First-principles data

When Ni<sub>W</sub> (6-fold site) in W<sub>2</sub>As<sub>3</sub> (C2/m, No. 12) (1 in 12) is calculated with MACE-MPA-0 (machine-learned potential), the substitution energy E<sub>sub</sub> is 0.6 eV. We ran rVV10 on a two-dimensional structure of Bi<sub>2</sub>Se<sub>2</sub>Te (R3m, No. 160) (1 layer) and found that its formation energy from the elements is -0.3 eV/atom. We ran DFT (r2SCAN) on the (110) surface plane of RhAuCuZn (F-43m, No. 216) (6.4 Å film) and found that its electronic DOS in a window of about ±0.2 eV centered on the Fermi energy is 0.445 states/eV per atom. When Ag<sub>Cu</sub> (site 1 of 2) in SrCu<sub>3</sub> (R-3m, No. 166) (1 in 24) is calculated with DFT (r2SCAN), the substitution energy E<sub>sub</sub> is 0.1 eV. We ran rVV10 on the (110) surface of NbCr (Pm-3m) (10.8 Å film) and found that its γ<sub>surf</sub> is 2.8 J m-2. When a film with its surfaces parallel to the (001) planes of Mg<sub>3</sub>PtPd (about 9 Å thick ({110} on the underlying tetragonal axes)) is calculated with hybrid DFT (HSE06), the calculated E<sub>g</sub> is 0.0 eV. We ran hybrid DFT (HSE06) on neutral V<sub>Hg</sub> in a sheet of HgI<sub>2</sub> (24-atom cell, Hg-rich) (remark: doubtful: it includes the strain energy of another functional's geometry) and found that its ΔE<sub>f</sub> is 1.9 eV. When Cd<sub>Al</sub> in BiAlO<sub>3</sub> (P4mm, No. 99) (1 in 8) is calculated with DFT (LDA) (remark: doubtful: the moment doesn't fit the electron count, so bands are partly filled on this k-mesh), the calculated widest DOS gap near the Fermi level E<sub>F</sub> is 1.639 eV and the calculated occupied-unoccupied gap is 0.000 eV. When HfNi<sub>6</sub>Ge<sub>6</sub> (P6/mmm, No. 191) is calculated with PET-OMat-S (machine-learned potential), the lowest ω<sub>opt</sub>(Γ) (< 0 if imaginary) is -67.10 cm^-1. When Ca<sub>2</sub>PtAu (Amm2, No. 38) is calculated with r²SCAN+SOC, the electronic DOS in a window of about ±0.4 eV centered on the Fermi energy is 0.382 states/eV per atom. We ran DFT (PBEsol) on the (110) surface plane of Pd<sub>5</sub>Sn (Cmme, No. 67) (9.1 Å film) and found that its electron work function is 5.1 eV. We ran DFT (PBEsol) on Sr<sub>In</sub> in rock-salt InSe (Fm-3m, No. 225) (1 in 16) and found that its substitution energy E<sub>sub</sub> is -2.6 eV. When a (100) film of Ba2TiSe4 (about 7 Å thick (on the ordered crystal's own axes)) is calculated with DFT (PBEsol) (remark: doubtful: the smearing may have much effect on the result), the electron affinity is 4.2 eV. We ran WC on NbZnGa (P4/nmm, No. 129) (remark: doubtful: it includes the strain energy of another functional's geometry) and found that its formation energy from the elements is -0.2 eV/atom. We ran r²SCAN+rVV10+SOC on neutral V<sub>La</sub> in LaSc<sub>2</sub>Ga<sub>2</sub> (I4/mmm, No. 139) (25-atom cell) and found that its electronic DOS in a window of about ±0.4 eV centered on the Fermi energy is 0.987 states/eV per atom. When the (11-20) surface plane of ordered In<sub>0.5</sub>Ga<sub>0.5</sub>O (R-3m, No. 166) (6.0 Å film) is calculated with DFT (r2SCAN), the γ<sub>surf</sub> is 1.2 J m-2.